Compound  Symmetry  System  Theory  Remark  Result
ScIrAl<sub>2</sub> (001)  Cmcm, #63  10.5 Å slab  DFT (r2SCAN)  -  surface energy σ 1.69 J m-2
CaIn<sub>2</sub>SnBi<sub>2</sub>  Pmc2<sub>1</sub>, #26  -  HISS  -  electronic density of states near the Fermi level (within about 0.4 eV) 0.337 states/eV per atom
L1₂-ordered Pt<sub>3</sub>Ag  -  Nb replacing Pt, 1 out of 24  DFT (r2SCAN)  -  unit-cell parameter a 3.974 Å; average distance from the impurity site to the 12 nearest atoms 2.782 Å; relative change in mean atomic volume 0.485 %
Ta2Nb5  R-3m  (0001) surface, 13.3 Å film  r2SCAN+SOC  -  surface energy σ 2.89 J m-2
wolframite InNbO<sub>4</sub>  -  Zn replacing Nb, 1 out of 4  DFT (PBEsol)  -  substitution energy E<sub>sub</sub> 10.86 eV
Ir<sub>2</sub>In<sub>3</sub>  -  (0001) thin film, ca. 11 Å thick, outermost indium exchanged for zinc  hybrid DFT (HSE06)  -  computed energy band gap 0.00 eV
Nb<sub>8</sub>V  I4/mmm, #139  neutral missing Nb atom (8-fold site), V-rich environment, 27 atoms per supercell  DFT (r2SCAN)  -  formation energy 2.73 eV
WMo<sub>2</sub>S<sub>3</sub>Se<sub>3</sub>  P3m1, #156  vanadium replacing Mo (next to 3 S and 3 Se), 1 out of 8  r2SCAN+D3(BJ)  -  unit-cell parameter a 3.240 Å; unit cell dimension c 18.78 Å; average distance from the impurity site to the 6 nearest atoms 2.409 Å; relative change in mean atomic volume -0.902 %
BaCaCoNaN  Imma, #74  -  DFT (PBEsol)  -  volume 21.5 Å³/atom
In<sub>5</sub>Se  Cm, #8  -  DFT (PBEsol)  -  E<sub>f</sub> -0.09 eV atom⁻¹
VB<sub>3</sub> (001)  C2/m, #12  5.5 Å slab  DFT (PBEsol)  -  surface energy σ 3.24 J m-2
Mn<sub>2</sub>CoAl  P4mm, #99  -  SevenNet-l3i5 (machine-learned potential)  without LO-TO splitting  highest-frequency Γ mode without LO–TO splitting 349 cm-1
HfTa<sub>2</sub>Ge<sub>2</sub> (100)  P4/mbm, #127  3.5 Å slab  DFT (r2SCAN)  -  electronic density of states near the Fermi level (within about 0.2 eV) 1.133 states/eV per atom
MgNiO<sub>3</sub>  R-3, #148  -  hybrid DFT (HSE06)  -  unit-cell parameter a 4.856 Å; unit cell dimension c 13.53 Å; D<sub>calc</sub> 4.724 g/cm³; average nearest-neighbour interatomic distance 1.869 Å; smallest interatomic separation 1.840 Å
Te2As2S  R-3m  sheet, 3 layers  vdW-DF-cx  -  electron affinity (EA) 4.18 eV
Fr2ScInCl6  Fm-3m  (110) surface, 15.4 Å film  hybrid DFT (HSE06)  -  computed energy band gap 4.04 eV
Mg<sub>2</sub>Zn<sub>8</sub>Se<sub>8</sub>TeS  C2, #5  -  hybrid DFT (HSE06)  -  computed energy band gap 2.49 eV
UFe2Si2  I4/mmm  Mn-for-Fe substitution (Mn_Fe), 1/10 substitution  SevenNet-0 (machine-learned potential)  -  substitution energy E<sub>sub</sub> 0.32 eV
Ta5W6Mo  Immm  neutral Ta-on-W antisite (next to 1 Mo and 7 Ta), 24-atom cell  DFT (r2SCAN)  -  average outward breathing displacement of the defect's nearest neighbours 0.025 Å; maximum atomic displacement in the host lattice 0.030 Å
Sr<sub>2</sub>TiTaO<sub>6</sub>  Fm-3m, #225  La replacing Sr, 1 out of 8  DFT (PBEsol)  -  electronic density of states near the Fermi level (within about 0.4 eV) 0.234 states/eV per atom
Ti<sub>5</sub>Cu<sub>3</sub>  P4/mmm, #123  neutral missing Ti atom (site 3 of 3), 32-atom host supercell  DFT (r2SCAN)  -  average outward breathing displacement of the defect's nearest neighbours -0.086 Å; maximum atomic displacement in the host lattice 0.231 Å
TiSbTe  Immm, #71  -  DFT (r2SCAN)  -  E<sub>f</sub> -0.59 eV atom⁻¹
BiSb<sub>3</sub>S<sub>2</sub>Se<sub>2</sub>Te<sub>2</sub>  Cm, #8  -  HSE06+D3(BJ)  -  computed energy band gap 0.16 eV
BaSrMgPd  R3m  (11-20) surface, 4.6 Å film  DFT (r2SCAN)  -  electronic density of states near the Fermi level (within about 0.2 eV) 0.495 states/eV per atom
Ta<sub>9</sub>Ni<sub>2</sub>S<sub>6</sub>  P-62m, #189  Se replacing S (4-fold site), 16.7% Se doping  OFR2  -  electronic density of states near the Fermi level (within about 0.4 eV) 0.484 states/eV per atom
AsP<sub>3</sub>  -  Pb replacing As in a sheet, 1 out of 12  MACE-MPA-0 (machine-learned potential)  -  substitution energy E<sub>sub</sub> 0.38 eV
Al2AsSb  R-3m  Bi substituting for Sb, 1 in 13  AM05  doubtful: it includes the strain energy of another functional's geometry  substitution energy E<sub>sub</sub> 0.31 eV
La3GeS2  P-3m1  -  PET-OMat-S (machine-learned potential)  -  G<sub>H</sub> 33.32 GPa; polycrystalline Young's modulus (Hill) 85.54 GPa; elastic stiffness c11 107.0 GPa; elastic stiffness c12 38.26 GPa; elastic stiffness c13 52.02 GPa; elastic stiffness c33 93.99 GPa
Mg2Zn3S3Te2  R3m  (11-20) surface, 8.2 Å film  WC  -  ionisation energy 5.50 eV
Y<sub>2</sub>CoZn (110)  Fm-3m, #225  7.2 Å slab  hybrid DFT (HSE06)  -  workfunction 3.27 eV
KRuO<sub>4</sub> (100)  I4<sub>1</sub>/a, #88  8.5 Å slab  DFT (PBEsol)  -  total magnetic moment per atom 0.17 μ_B/atom
Co2Pt2Cu  Imm2  -  SevenNet-0 (machine-learned potential)  -  G<sub>H</sub> 51.91 GPa; polycrystalline Young's modulus (Hill) 141.2 GPa; Poisson's ratio (Hill) 0.360; longitudinal wave velocity of the polycrystalline aggregate 4.071 km s⁻¹; polycrystalline transverse sound velocity 1.905 km s⁻¹; Debye temperature Θ<sub>D</sub> from the average sound velocity 269.7 K